Formula	Space group	Case	Functional	Remark	Result
Ta₃HfO₈	I4/mmm	-	SevenNet-l3i5 (machine-learned potential)	without LO-TO splitting	maximum zone-center phonon frequency (no LO-TO splitting) 442 1/cm
RbKSrCr₂O₈	R3m	ε_biax = +3% in the (0001) plane	r²SCAN	-	strain energy per atom 6.461 meV per atom; ⟨σ_∥⟩ (tension positive) 2.130 GPa